Calculated properties

thermal ALD of Ir on Ir(111) using CpIr(C2H4)2 and H2O2, doses: 10 Pa for 2 s then 100 Pa for 10 s, with 5 s purges
functional: a mean-field microkinetic model on RPBE//rev-vdW-DF2 (worse than guessing on published processes)
remark: this model missed its lab check; the model has no sink for the precursor's carbon, so any that stays limits growth; etching; that may be false, as this functional puts deposition too far uphill; etching may be this functional's error
net Ir growth per cycle (100 °C): -0.36 atoms/nm²
net Ir growth per cycle (200 °C): -8.8 atoms/nm²
net Ir growth per cycle (300 °C): -62 atoms/nm²
net Ir growth per cycle (400 °C): -220 atoms/nm²

thermal ALD of IrSi on Si-terminated IrSi(011) (axes b < a < c) from Ir(EtCp)(cod), then SiHCl3, then H2, doses: 10 Pa for 2 s then 100 Pa for 10 s then 100 Pa for 10 s, with 5 s purges, cod: 1,5-cyclooctadiene
functional: a mean-field microkinetic model on r²SCAN+rVV10//rev-vdW-DF2 (worse than guessing on published processes)
remark: this model missed its lab check; growth from the precursor alone may be false; the model has no sink for the precursor's carbon, so any that stays limits growth; some by-products' volatility is assumed; no growth of IrSi; that may be false, as this functional puts deposition too far uphill
net Ir growth per cycle (100 °C): 0.00 atoms/nm²
net Si growth per cycle (100 °C): 0.00 atoms/nm²